Calculations on Zr3Hf3As3P2N (#8) with PBEsol yield a formation energy from the elements of -1.3 eV atom⁻¹. Calculations on Sn3S3Se2Te (#156) with SevenNet-l3i5 (machine-learned potential) (remark: doubtful: it includes the strain energy of another functional's geometry) yield a formation energy from the elements of -0.3 eV atom⁻¹. Calculations on SnTiBa2S6 (#225) with r2SCAN yield a formation energy from the elements of -1.5 eV atom⁻¹. With PBEsol, we obtain for Al4CuIr (#97) a formation energy from the elements of -0.4 eV atom⁻¹.